Calculated properties

## L12 NbRu₃
BLYP results
volume per atom: 15.4 Å³/atom

## Au2GaBSi2 (P-6m2)
PET-OMAD-S (machine-learned potential) results
volume per atom: 16.1 Å³/atom

## ZnSiN₂ (R3m)
revPBE results
volume per atom: 11.0 Å³/atom

## Ni3Pd (Fm-3m)
revPBE results
volume per atom: 12.5 Å³/atom

## Ge₂ZrTiO₆ (P4/mmm), at 6 GPa
DFT (PBE) results
volume per atom: 12.5 Å³/atom

## Cd₃PSb (Cmme)
DFT (PBEsol) results
volume per atom: 25.8 Å³/atom

## Ga₂SbBr (R3̄m)
PET-MAD-S 1.6 (machine-learned potential) results
volume per atom: 25.5 Å³/atom

## CoPtPdMn (Pmmm), -0.8% uniaxial strain along [010]
MACE-MPA-0 (machine-learned potential) results
volume per atom: 14.1 Å³/atom